Calculated properties

Formula; Space group; System; Functional; Remark; Result
elementary step Si₂H₆* + Br* → SiH₃SiH₂* + HBr* on W(110); -; -; r²SCAN+rVV10//rev-vdW-DF2; "not checked against measurements; an adsorbate has partly split"; reaction energy (each species adsorbed separately) 2.43 eV
beryllium- and titanium-codoped wurtzite GaN, with 8.33% and 8.33% of cation sites occupied, respectively; -; 0 GPa, Ga₄₀Be₄Ti₄N₄₈ quasirandom supercell, single configuration, one polar domain; r²SCAN+rVV10; -; "clamped-ion piezoelectric constant e33 -0.95 C/m²; internal-strain part of the piezoelectric constant e33 1.73 C/m²; clamped-ion elastic constant C33 451 GPa"
β-SiC; -; Sn-for-C substitution, Δμ_i = 0 for all elements, relative to the elemental phases; HSE06; not checked against measurements; "formation energy with Fermi level in mid gap 8.15 eV; most stable charge with Fermi level in mid gap 0.00 e; formation energy with Fermi level at valence band top (charge +3) 6.57 eV; formation energy with Fermi level at valence band top (charge +2) 6.74 eV; formation energy with Fermi level at valence band top (charge +1) 7.22 eV; formation energy with Fermi level at valence band top (charge 0) 8.15 eV"
clean Ru(0001) surface; -; "reaction RuO4 → RuO3* + O* at a full inhibitor layer of butanal (bound by butanal → C4H7O* + ½ H2; 3.8 per nm²), 1.57 nm² periodic slab, gas held at 10 Pa"; transition-state theory on rev-vdW-DF2//r²SCAN+rVV10; "not checked against measurements; from a constrained structure, not a true saddle; the adsorbed precursor is ionized, so this holds only at about one per cell; the inhibitors move aside, over an unknown barrier; the rate leaves out the wait in a deeper state, so may be far too fast; the top may be a constrained point on the way into the layer; with estimated vibrations"; "log10 of the net rate per site in s⁻¹, ignoring competing reactions (150 °C) 2.1; log10 of the net rate per site in s⁻¹, ignoring competing reactions (250 °C) 1.9; log10 of the net rate per site in s⁻¹, ignoring competing reactions (350 °C) 1.7"
polar tetragonal (P4mm) BaTiO₃(001) slab between the (001) faces of two short-circuited vanadium electrodes; -; 16 cation planes thick, ending in TiO2 below and BaO above, bcc V strained to fit the film, abrupt single-domain model, polarized away from the top interface; HSE06 band edges on the r²SCAN+rVV10 line-up; "this method missed its lab check; the electrode is strained by up to 5.9%; carriers spilled into the film in r2SCAN+rVV10, so barriers and fields reflect a pinned band edge, not the interface"; "electron barrier (interface that the polarization points away from) 0.00 eV; electron barrier (interface that the polarization points toward) 0.35 eV; hole barrier (interface that the polarization points away from) 3.33 eV; hole barrier (interface that the polarization points toward) 2.98 eV"
reaction Sc(CH3CH(CH2)CH3)Cp2* → ScCp2* + CH3CH(CH2)CH3* on Al/Sc-terminated Al3Sc(111); -; -; optB88-vdW//rev-vdW-DF2; "the same calculation in rev-vdW-DF2 missed its lab check; a pose with a barely broken bond is lower"; activation barrier from the adsorbed reactant 0.21 eV
amorphous InGaZnO4 (cooled at 3 K/ps); -; "O vacancy (charge +1; the missing O was bonded to 2 In and 1 Ga; nearest metals Ga at 1.7 Å, In at 1.9 Å, In at 2.4 Å, Zn at 3.2 Å and Zn at 3.3 Å)"; HSE06 on r²SCAN geometries; "not checked against measurements; a learned potential made the glass; this form is never the stable one in HSE06"; "standard deviation of the whole ESR pattern from In, Ga and H hyperfine splittings 126.0 mT; standard deviation of the whole ESR pattern from In, Ga and H hyperfine splittings (without the nucleus that adds most) 45.8 mT; participation ratio of the spin (as a share of a cell of about 170 atoms) 0.047"
YAG (Y3Al5O12); Ia-3d; Si on Al's site, on the 24d site with 4 O neighbours at a mean 1.77 Å; DD-RSH-CAM; "a further charge may be stable; this method missed its lab check"; "highest stable charge 1 e; lowest stable charge 0.00 e"
beryllium- and germanium-codoped wurtzite AlN, with 8.33% and 8.33% of cation sites occupied, respectively; -; cell and ions relaxed to zero stress, single Al₄₀Be₄Ge₄N₄₈ SQS cell; HSE06; the same calculation in r2SCAN+rVV10 missed its lab check; "optical permittivity perpendicular to c 4.25; optical permittivity along c 4.45"
silver at the coincidence-lattice interface between Cu(111) and the Al-terminated (0001) face of wurtzite-structure AlN; -; A = 0.72 nm² per solute, coincidence lattice of 13:9 surface meshes, azimuthal rotation 13.9°, AlN strained by -2.2% and -2.2%; PBEsol; "the same calculation in r2SCAN missed its lab check; an idealized interface, with no sites tried inside the AlN; the conductor would break within itself first"; Rice-Wang change in the work of separation per solute atom (negative if embrittling) (solute on the Cu fracture surface) -0.28 eV
β-Si₃N₄(0001) surface terminated with 6.0 NH₂ and 6.0 NH per nm²; -; band of the N-H stretch of hydrogen-bonded NH bonded to two Si (one mode per cell) at the reacting site after the step N-H* + SiMe3(NMe2) → N-SiMe2(NMe2)* + CH4, simulation cell of 1.5 nm²; PBEsol; the product may have lower forms; mean length of the stretching bonds 1.042 Å
gaseous GeCl(OEt); -; name: chloro(ethoxo)germanium; ωB97M-V//ωB97X-D3(BJ); -; "Ge 4p share of the extra electron's orbital in the relaxed anion 88 %; Cl 3p share of the extra electron's orbital in the relaxed anion 5 %; root-mean-square radius of the extra electron's orbital in the relaxed anion 2.0 Å"
SiO₂/Si(001) interface; -; Si dangling bond (backed by three Si, a model of the Pb1 centre) with added O near the interface, 0.7 Å deep in Si, measured from interface 2; HSE06; "one site in one model; the site was built around H, so may be tight; a lower structure may be missing; the passivant also bonds to other atoms; the defect moves or rebonds away from this site; a nearby site is lower; not checked against measurements"; "passivation reaction energy (negative if exothermic) exchanging atoms with O2 molecules (Fermi level at mid-gap of Si) -2.91 eV; passivation reaction energy (negative if exothermic) from H2O, releasing H2 (Fermi level at mid-gap of Si) -0.30 eV"
cleavage of the BBr–Cl bond in gas-phase BClBr; -; -; ωB97M-V//ωB97X-D3(BJ); not checked against measurements; bond dissociation energy at 0 K 3.48 eV
gas-phase ion-pair formation e⁻ + SnH2(tBu) → SnH(tBu)⁺ + H⁻ + e⁻; -; -; PBE0-D3(BJ)//ωB97X-D3(BJ); not checked against measurements; thermochemical threshold energy at 0 K 8.71 eV
reaction ring-C6* → chain-C6* on Al/Ir-terminated IrAl(110); -; chain-C6: a chain of bare carbon atoms, ring-C6: a ring of bare carbon atoms; r²SCAN+rVV10//rev-vdW-DF2; the same calculation in rev-vdW-DF2 missed its lab check; activation barrier from the adsorbed reactant 0.55 eV
PhSH adsorbed on bare Mo(110); -; coverage 0.89 per nm², intact; r²SCAN+rVV10; at best metastable, as a reacted form is lower in r2SCAN+rVV10; "shortest bond from adsorbate C to surface Mo 2.19 Å; shortest bond from adsorbate S to surface Mo 2.43 Å; largest change in C-C bond length on adsorption 0.077 Å; largest change in S-H bond length on adsorption 0.043 Å; largest change in C-H bond length on adsorption 0.021 Å"
*MoO₂Br₂ + *SiCl₃ → *MoO₂Br + *SiBrCl₃ on Si-terminated tetragonal-phase MoSi₂(112); -; -; harmonic transition-state theory on RPBE//rev-vdW-DF2; "the surface itself rearranges; further bonds break past the saddle"; log10 of the backward rate constant in s⁻¹ (300 °C, per site at unit coverages) 4.5
monoclinic HfO2; P21/c; Cu on Hf's site, charge -1, spin 1, about C1 symmetry, nucleus: O with 1 Cu at 1.92 Å and 2 Hf at 2.03 to 2.10 Å, 1.92 Å from the atom with the most spin, mean of 2 alike; HSE06; the ground state is unsure; "principal ¹⁷O hyperfine value (smallest in size) -19.1 MHz; principal ¹⁷O hyperfine value (middle in size) -20.0 MHz; principal ¹⁷O hyperfine value (largest in size) -62.9 MHz; core-polarization part of the isotropic ¹⁷O hyperfine coupling 12.0 MHz"
supported Ir_5 cluster on bare α-MoO₃(010); -; most stable cluster geometry obtained, surface reaction not included; rev-vdW-DF2; "the same calculation in r2SCAN+rVV10 missed its lab check; an atom lies within the surface; rests on an intact structure that is metastable against reacting with the surface"; energy to detach one atom as an isolated adatom 1.47 eV
dissociative electron ionisation of an isolated Si₂H₄ molecule giving neutral Si₂H₃, H⁺ and 2 outgoing electrons; -; parent molecule: disilene; CCSD(T)//ωB97X-D3(BJ); not checked against measurements; thermochemical threshold energy at 0 K 17.04 eV
α-cristobalite SiO2(101) with 4.9 single silanols per nm²; -; "reaction O-Hf(MeCp)2(OMe)* + H2S → O-Hf(MeCp)2(SH)* + MeOH (co-reactant's ligand exchange; following O-H* + Hf(MeCp)2Me(OMe) → O-Hf(MeCp)2(OMe)* + CH4; the grafted Hf is bonded to one O of the surface), 1.63 nm² cell"; RPBE//r²SCAN+rVV10; not checked against measurements; "adsorption energy before reaction (negative if bound) 0.04 eV; reaction energy (from the separated reactants to the separated products) -0.06 eV; reaction energy (from the separated reactants to the separated products, at the best site found) -0.06 eV; reaction energy (from the separated reactants to the adsorbed products, before desorption) -0.15 eV; desorption energy of the gaseous product 0.08 eV"
the aqueous oxidation of the Ge-Ge bond of GeH(SiH3)2-GeH3 (a cluster model of SiGe) by peracetic acid; -; 3 further explicit waters, etchant at 1 mol/L, one-step oxidation; ωB97M-V/SMD//B3LYP-D4; "this method missed its lab check; B3LYP-D4 and ωB97M-V disagree, so the saddle may be misplaced; probably too high, as this functional overestimates saddles with a long O-O bond; ωB97M-V's barriers for Ge and SiGe are far above those from measured etch rates"; "gas-phase electronic part of the Gibbs energy barrier at 25 °C 118.2 kJ/mol; continuum solvation part of the Gibbs energy barrier at 25 °C -13.7 kJ/mol; zero-point part of the Gibbs energy barrier at 25 °C -0.7 kJ/mol; thermal enthalpy part of the Gibbs energy barrier at 25 °C 3.2 kJ/mol; entropic (-TΔS) part of the Gibbs energy barrier at 25 °C 48.7 kJ/mol"
a free-standing (001) film of 4 cation layers cut from polar orthorhombic (Pca21) ZrO2; -; polar axis c, with 2 H2O taken up on each face per 27 Å² cell, faces named by its polarization as cut; r²SCAN+rVV10; "this method missed its lab check; the film left that phase as it relaxed, and what it became depends on the search; rough, as the bare film leaves this phase"; energy change from the bare film (per H2O taken up, negative if favorable) -1.564 eV